Computed values

When GaCuDy2 (space group P4/mmm) is calculated with PBEsol+SOC (remark: not the ground state), the net magnetic moment μ is 2.3 μB per atom. When fcc VH2 is calculated with TASK, the D(E) averaged from about 0.4 eV below to about 0.4 eV above EF is 0.473 states/eV per atom. When ZnHg2MgTe4 (space group R3m) is calculated with r2SCAN, the atomic volume is 33 Å^3/atom. When S replacing O (S_O) (6-fold site) in Ta2SrBa3O9 (space group P-3m1) (1-in-27 replacement) is calculated with MACE-MPA-0 (machine-learned potential), the substitution energy E_sub is 3.1 eV. We ran WC on Cl replacing O (Cl_O) (site 3 of 3) in Lu2Ge2O7 (space group C2/m) (1-in-21 replacement) (remark: doubtful: it includes the strain energy of another functional's geometry) and found that its substitution energy E_sub is 3.2 eV. We ran r2SCAN on the neutral Mn vacancy (V_Mn) in Al8Mn4Y (space group I4/mmm) (26-site supercell) and found that its average outward breathing displacement of the defect's nearest neighbours is 0.019 angstrom and its maximum host-atom displacement is 0.120 angstrom. We ran vdW-DF2 on CuNiCoTi (space group Pmmm) and found that its D(E) averaged from about 0.4 eV below to about 0.4 eV above EF is 0.444 states/eV per atom. We ran HSE06 on a sheet of SrGe2As2 and found that its valence band maximum below the vacuum level is 4.7 eV. We ran SevenNet-l3i5 (machine-learned potential) on Cd2ZnCuSc3Si2 (space group Amm2) and found that its formation energy from the elements is -0.5 eV per atom. When Bi substituting for Se in Ag2InGaSe2Te2 (space group C2) (1 in 8) is calculated with mBEEF, the net spin magnetic moment per cell is 1 μ_B and the largest local spin magnetic moment μ_spin is 0.262 μ_B. We ran MACE-MPA-0 (machine-learned potential) on Sc substituting for Ca (next to 4 Ag and 4 Zn) in Ca3Ag2Zn (space group P4/mmm) (1 in 12) and found that its substitution energy E_sub is 0.1 eV. When a (101)-oriented film of CoCaSb2 (thickness: approx. 8 Å, indexing: ordered cell, substitution: Sn for outermost Sb) is calculated with HSE06, the calculated VBM–CBM gap is 0.0 eV.